Simulation summary

Formula  Functional  Remark  Result
orthorhombic CaZrO₃(100) on a cubic Si(110) substrate, lattice match 2  r2SCAN+rVV10  -  work of separation 1.97 J/m²; shortest distance across 1.69 Å; interface dipole -1.34 eV
α2-Ti₃Al(101̄0) on a B2 HoRh(110) substrate  r2SCAN+rVV10  -  work of separation 3.72 J/m²; shortest distance across 2.37 Å; contact potential -0.218 eV
BL W₂FeCl₁₀  r2SCAN+rVV10  -  work of separation 0.220 J/m²; shear stiffness 10.5 GPa/nm; gap between the layers' outermost nuclei 2.56 Å
Co(0001) on ZrC(001) (rock salt structure)  r2SCAN+rVV10  -  work of separation 2.88 J/m²; work of adhesion (at most twice the metal's surface energy) 2.88 J/m²; contact angle 82.5 degrees; spacing 1.82 Å
Fm-3m NaCl(100) on P63/mmc CuAlO2(10-10)  r2SCAN+rVV10  -  work of separation 0.288 J/m²; shortest distance across 2.71 Å; interface dipole -0.677 eV
fcc Cu(111) on a rhombohedral Sb(0001) substrate  r2SCAN+rVV10  -  work of separation 1.41 J/m²; shortest distance across 2.67 Å; contact potential 0.700 eV
δ-Ni₂Si(001) on a cubic ScS(100) substrate  r2SCAN+rVV10  -  work of separation 2.18 J/m²; shortest distance across 2.17 Å; contact potential 1.99 eV
marcasite-type NiSb₂(010) on a hexagonal ZrB₂(101̄1) substrate  r2SCAN+rVV10  -  work of separation 1.74 J/m²; shortest distance across 2.13 Å; contact potential 0.688 eV
L12 CuAu₃(110) on a cubic SiGe(110) substrate  r2SCAN+rVV10  this method failed a lab check: work of separation  work of separation 2.59 J/m²
fcc Pt(111) on an orthorhombic PbBr₂(001) substrate  r2SCAN+rVV10  this method failed a lab check: work of separation  work of separation 0.852 J/m²
orthorhombic SrZrO₃(010) on an orthorhombic LaOS(201) substrate  r2SCAN+rVV10  -  work of separation 1.32 J/m²; shortest distance across 2.03 Å; interface dipole -0.595 eV
α-Al(100) on a cubic BaNbO₃(100) substrate  r2SCAN+rVV10  -  work of separation 1.78 J/m²; shortest distance across 2.04 Å; contact potential 1.98 eV
monoclinic Ni₃Sn₄(001) on a monoclinic CuAl(001) substrate  r2SCAN+rVV10  -  work of separation 2.99 J/m²; shortest distance across 2.45 Å; contact potential -0.0688 eV
L12 ScRh₃(110) on an α-Pt₂Si(112) substrate  r2SCAN+rVV10  -  work of separation 4.39 J/m²; shortest distance across 2.33 Å; contact potential -0.837 eV
hexagonal Zr(0001) on a λ-LaBO₃(011) substrate, lattice match 2  r2SCAN+rVV10  this method failed a lab check: work of separation  work of separation 1.23 J/m²
hexagonal WN(101̄0) on a rhombohedral CaCN₂(011̄2) substrate  r2SCAN+rVV10  this method failed a lab check: work of separation  work of separation 0.706 J/m²